Calculated properties

crystal  case  functional  remark  result
the reaction MoO(CH3)Cl* → Mo(CH3)Cl* + O* on Mo(110)  -  r2SCAN+rVV10//rev-vdW-DF2  the same calculation in rev-vdW-DF2 missed its lab check  activation energy from the adsorbed reactant 0.31 eV
AlCl₂_ad → AlCl_ad + Cl_ad on Al-terminated γ-TiAl (110)  -  rev-vdW-DF2  this method missed its lab check  activation energy from the adsorbed reactant 0.32 eV
dissociation of adsorbed SiHCH₃ into SiCH₃* and H* on Si-terminated TaSi₂(10-12)  -  rev-vdW-DF2  this method missed its lab check; the surface itself rearranges  activation energy from the adsorbed reactant 0.10 eV
RhHF₅(a) → RhF₅(a) + H(a) on the Rh(111) facet  -  optB88-vdW//rev-vdW-DF2  the same calculation in rev-vdW-DF2 missed its lab check  activation energy from the adsorbed reactant 0.04 eV
the reaction NH3* → NH2* + H* on Ru(0001) precovered with 1.9 (EtCp) per nm²  1.59 nm² cell  RPBE//rev-vdW-DF2  -  activation energy from the adsorbed reactant 1.21 eV; ETS − E(separately adsorbed products) 1.37 eV; transition-state energy relative to the gas-phase reactant 1.05 eV
*CH₂CHCH₂ → *CH₂CHCH + *H on the Al/Ni-terminated NiAl(110) facet  -  rev-vdW-DF2  this method missed its lab check  activation energy from the adsorbed reactant 0.87 eV
dissociation of adsorbed MoO₂Cl into MoO₂* and Cl* on Si-terminated Mo₅Si₃(110)  -  RPBE//rev-vdW-DF2  the saddle is mainly another motion than the bond's breaking  activation energy from the adsorbed reactant 0.55 eV
elementary step Al(N(CH₃)₂)(CH₃)₂* ⟶ Al(CH₃)₂* + N(CH₃)₂* on Al/Sc-terminated Al₃Sc(111)  -  optB88-vdW//rev-vdW-DF2  the same calculation in rev-vdW-DF2 missed its lab check  activation energy from the adsorbed reactant 0.66 eV; transition-state energy relative to the gas-phase reactant -1.05 eV
dissociation of adsorbed TiHBr₃ into TiBr₃* and H* on Al-terminated Al₃Ti(110)  -  optB88-vdW//rev-vdW-DF2  the same calculation in rev-vdW-DF2 missed its lab check  activation energy from the adsorbed reactant 0.75 eV
the reaction CH3* → CH2* + H* on W(110)  -  r2SCAN+rVV10//rev-vdW-DF2  the same calculation in rev-vdW-DF2 missed its lab check  activation energy from the adsorbed reactant 0.62 eV
formation of CH₃* and SiCl₂* from SiCl₂CH₃* on (10-11)-oriented hexagonal MoSi₂ with a terminating Si layer  -  RPBE//rev-vdW-DF2  -  activation energy from the adsorbed reactant 0.97 eV
reaction Ti(C6H6)2* → Ti(cyclo[CCHCHCHCHCH])(C6H6)* + H* on Si-terminated C49-TiSi2(021) (axes a < c < b)  -  optB88-vdW//rev-vdW-DF2  the same calculation in rev-vdW-DF2 missed its lab check  activation energy from the adsorbed reactant 0.55 eV; transition-state energy relative to the gas-phase reactant -0.46 eV
the reaction tmm* → CH2C(CH)CH2* + H* on Al-terminated RuAl(100)  tmm: trimethylenemethane  rev-vdW-DF2  this method missed its lab check  activation energy from the adsorbed reactant 1.56 eV
WO₂I(ads) → WO₂(ads) + I(ads) on Si-terminated tetragonal WSi₂(112)  -  RPBE//rev-vdW-DF2  -  activation energy from the adsorbed reactant 0.15 eV
dissociation of adsorbed CHCC into CCC* and H* on Al-terminated Al₃Ta(110)  -  rev-vdW-DF2  this method missed its lab check  activation energy from the adsorbed reactant 1.73 eV
CH₂NH* dissociation into CH₂* and NH* on the N/Ti-terminated TiN(100) surface  -  RPBE//rev-vdW-DF2  the barrier may be too low, as DFT didn't follow the whole path  activation energy from the adsorbed reactant 1.72 eV; transition-state energy relative to the gas-phase reactant 1.24 eV